{"formula": "Li2C2O4", "sg": "P21/c", "xc": "r2SCAN meta-GGA", "mean Bader basin volume V_Bader of Li [Å3]": 3.2, "mean Bader basin volume V_Bader of C [Å3]": 4.3, "mean Bader basin volume V_Bader of O [Å3]": 15.5}
{"formula": "CsLuZnTe2Se", "sg": "Cmcm", "xc": "r2SCAN+rVV10", "mean Bader basin volume V_Bader of Cs [Å3]": 37.3, "mean Bader basin volume V_Bader of Lu [Å3]": 15.3, "mean Bader basin volume V_Bader of Zn [Å3]": 15.2, "mean Bader basin volume V_Bader of Te [Å3]": 45.5, "mean Bader basin volume V_Bader of Se [Å3]": 33.7}
{"formula": "Au₄Ag₂Sr₃", "sg": "C2/m, No. 12", "xc": "r2SCAN meta-GGA", "mean Bader basin volume V_Bader of Sr [Å3]": 19.3, "mean Bader basin volume V_Bader of Ag [Å3]": 24.9, "mean Bader basin volume V_Bader of Au [Å3]": 30.3}
{"formula": "C₃H₉BF₃P", "sg": "P2₁/m, No. 11", "xc": "r2SCAN+rVV10", "mean Bader basin volume V_Bader of C [Å3]": 12.4, "mean Bader basin volume V_Bader of H [Å3]": 5.9, "mean Bader basin volume V_Bader of B [Å3]": 1.9, "mean Bader basin volume V_Bader of P [Å3]": 10.7, "mean Bader basin volume V_Bader of F [Å3]": 16.3}
{"formula": "VO2F", "sg": "P1", "xc": "r2SCAN meta-GGA", "mean Bader basin volume V_Bader of V [Å3]": 6.5, "mean Bader basin volume V_Bader of O [Å3]": 14.6, "mean Bader basin volume V_Bader of F [Å3]": 13.3}
{"formula": "Ag₄TiHf", "sg": "P4/mmm, No. 123", "xc": "r2SCAN meta-GGA", "mean Bader basin volume V_Bader of Hf [Å3]": 15.1, "mean Bader basin volume V_Bader of Ti [Å3]": 11.8, "mean Bader basin volume V_Bader of Ag [Å3]": 19.9}
{"formula": "Zr₅BN₄", "sg": "I4/m, No. 87", "xc": "r2SCAN meta-GGA", "mean Bader basin volume V_Bader of Zr [Å3]": 11.7, "mean Bader basin volume V_Bader of B [Å3]": 15.1, "mean Bader basin volume V_Bader of N [Å3]": 13.0}
{"formula": "C₂₀H₂₄", "sg": "R3̄, No. 148", "xc": "r2SCAN+rVV10", "mean Bader basin volume V_Bader of C [Å3]": 11.1, "mean Bader basin volume V_Bader of H [Å3]": 6.7}
{"formula": "In₂Y₅Ge₂", "sg": "Cmce, No. 64", "xc": "r2SCAN meta-GGA", "mean Bader basin volume V_Bader of Y [Å3]": 18.0, "mean Bader basin volume V_Bader of In [Å3]": 42.1, "mean Bader basin volume V_Bader of Ge [Å3]": 33.0}
{"formula": "Cu₂AcGeSi", "sg": "I4mm, No. 107", "xc": "r2SCAN meta-GGA", "mean Bader basin volume V_Bader of Ac [Å3]": 23.6, "mean Bader basin volume V_Bader of Cu [Å3]": 15.0, "mean Bader basin volume V_Bader of Ge [Å3]": 20.7, "mean Bader basin volume V_Bader of Si [Å3]": 19.0}
{"formula": "MgCa₂BaTe₄", "sg": "Cmcm, No. 63", "xc": "r2SCAN+rVV10", "mean Bader basin volume V_Bader of Ba [Å3]": 29.8, "mean Bader basin volume V_Bader of Ca [Å3]": 15.0, "mean Bader basin volume V_Bader of Mg [Å3]": 6.9, "mean Bader basin volume V_Bader of Te [Å3]": 51.8}
{"formula": "Zn₃BaK₂F₁₂", "sg": "R3̄m, No. 166", "xc": "r2SCAN meta-GGA", "mean Bader basin volume V_Bader of K [Å3]": 22.1, "mean Bader basin volume V_Bader of Ba [Å3]": 21.7, "mean Bader basin volume V_Bader of Zn [Å3]": 7.6, "mean Bader basin volume V_Bader of F [Å3]": 15.1}
{"formula": "AgMnY₂", "sg": "P4/mmm, No. 123", "xc": "r2SCAN meta-GGA", "mean Bader basin volume V_Bader of Y [Å3]": 18.0, "mean Bader basin volume V_Bader of Mn [Å3]": 28.8, "mean Bader basin volume V_Bader of Ag [Å3]": 30.4}
{"formula": "Hg₂PdCs₂H₄", "sg": "I4/mmm, No. 139", "xc": "r2SCAN meta-GGA", "mean Bader basin volume V_Bader of Cs [Å3]": 38.5, "mean Bader basin volume V_Bader of Pd [Å3]": 20.2, "mean Bader basin volume V_Bader of Hg [Å3]": 36.7, "mean Bader basin volume V_Bader of H [Å3]": 12.0}
{"formula": "CrHf₆Si₂", "sg": "P6̄2m, No. 189", "xc": "r2SCAN meta-GGA", "mean Bader basin volume V_Bader of Hf [Å3]": 16.9, "mean Bader basin volume V_Bader of Cr [Å3]": 21.0, "mean Bader basin volume V_Bader of Si [Å3]": 24.5}
{"formula": "Nb3Rh4Zn", "sg": "Pmma", "xc": "r2SCAN meta-GGA", "mean Bader basin volume V_Bader of Nb [Å3]": 13.3, "mean Bader basin volume V_Bader of Rh [Å3]": 17.3, "mean Bader basin volume V_Bader of Zn [Å3]": 11.9}